We ran r2SCAN+rVV10 on B2H6 on Ge(100)-(2×1) bearing an OH–H pair on every dimer in the same-side (non-alternating) arrangement along the row (molecular adsorbate, areal density 0.78 nm⁻²) and found that its deformation energy of the substrate is 0.03 eV, its energy cost of distorting the adsorbate from its free geometry to its adsorbed geometry is 0.01 eV, its adsorbate-slab interaction energy, excluding deformation energies is -0.35 eV and its nonlocal correlation contribution to the adsorption energy (dispersion) is -0.18 eV.